Computed values

At the r2SCAN+rVV10 level, a lone B ad-atom on Au(111) shows a nearest-neighbor Au distance at the saddle point of the minimum-barrier hop of 1.96 Å, an adatom height at the transition state of the easiest hop, relative to the clean surface's outermost atom of 0.66 Å, a Bader charge at the saddle point for the most favorable hop of 0.62 e and a magnitude of the adatom's Hirshfeld magnetic moment (spin only) at the easiest hop's transition state of 0.00 Bohr magnetons.